Crystal & System & Method & Remark & Result \\
\hline
an isolated pair of neutral Xe and Pb atoms & lowest electronic state found, head-on collision, by centre-of-mass energy & scalar-relativistic MP2 & not checked against measurements & distance of closest approach (at 300 eV) 1.065 Å; distance of closest approach (at 1000 eV) 0.795 Å; distance of closest approach (at 3000 eV) 0.581 Å \\
amorphous InGaZnO4 quenched at 270 K/ps & O atom (neighbours Zn at 2.03 Å (which has 5 O), In at 2.05 Å (6 O), In at 2.14 Å (4 O); 3.57 Å from the defect) at an O vacancy holding one H (charge -1; as H on metal; the missing O was bonded to 1 In, 1 Ga and 1 Zn; nearest metals Zn at 1.6 Å, In at 2.0 Å, Ga at 2.5 Å, Zn at 3.1 Å and Zn at 3.5 Å) & r2SCAN & not checked against measurements; a learned potential made the glass; it may ionize in a larger cell; metals trap two of the electrons, and in HSE06 such forms are almost never as stable as charge +1; includes a lasting rearrangement of the glass; without the cell's charged background, about 0.2 eV higher per unit of positive charge; with the core hole its sign may differ & initial-state O 1s binding-energy shift (relative to its element's mean in the defect-free film) -1.11 eV; initial-state O 1s binding-energy shift (relative to the same atom without the defect) -0.73 eV \\